DFT results

Compound & Space group & Case & Functional & Result \\
\hline
In3AlAs4 & P-43m & Re on In's site, an ordered alloy & r2SCAN+rVV10 & rhenium Bader net charge at a total defect charge of +2 0.57 e; rhenium Bader net charge at a total defect charge of +1 0.51 e; rhenium Bader net charge at a total defect charge of 0 0.43 e \\
Pb2ZrTiO6 & R3m & Re on Zr's site & r²SCAN & rhenium Bader net charge at a total defect charge of -3 1.72 e \\